A C atom (bonded to 4 F) of intact adsorbed CF4 on fluorinated (001) surface of monoclinic HfO$_2$ with a bridging F coverage of 7.6 nm⁻² (surface concentration Γ = 0.95 nm⁻²) was studied in PBEsol ΔSCF on r2SCAN+rVV10 geometries (remark: not checked against measurements; one of several forms of this termination; the surface is metastable, as it has a lower form), where its C 1s core-level shift with respect to C bound to 4 F atoms in gaseous CF$_4$ equals -0.41 eV.
Within r2SCAN ΔSCF on r2SCAN+rVV10 geometries, a C atom (in C5H5MgO3; bonded to H, O and 2 C; one of 2 alike) of the adsorbed product of the step O-Mg(C5H5)* + O3 → O-Mg(C5H5O3)* (earlier: MgCp2 binds at O-H and loses Cp as CpH) on α-cristobalite SiO2(101) with 4.9 single silanols per nm² (coverage 0.61 per nm²) (remark: not checked against measurements; the product may have lower forms) is found to have a C 1s binding energy shift relative to C bonded to H, 2 C and Mg in gas-phase MgCp2 of 1.37 eV, an initial-state contribution to the C 1s core-level shift relative to C bonded to H, 2 C and Mg in gaseous MgCp2 of 1.69 eV and a ΔBE_final(C 1s) vs. C bonded to H, 2 C and Mg in gas-phase Mg(C5H5)2 of -0.32 eV.
A C atom (in C4H10AlO2; bonded to 3 H and C; one of 2 alike) of the adsorbed product of the step O-AlMe(OiPr)* + H2O2 → O-Al(OMe)(OiPr)* + H2O (earlier: AlMe2(OiPr) monomer binds at O-H and loses Me as CH4) on α-Al$_2$O$_3$ (0001) (hydroxylated, bridging OH: 15.3 nm⁻²) (surface concentration Γ = 0.73 nm⁻²) was studied in HSE06 ΔSCF on r2SCAN+rVV10 geometries (remark: not checked against measurements; the product may have lower forms), where its C 1s ΔBE relative to C bound to 3 H and C in gas-phase DMAI equals -1.41 eV.